Simulation summary

compound; space group; functional; remark; mean electronic relative permittivity
hexagonal Ag3 Br2 Cl1; P-6m2; PBEsol; doubtful; 6.165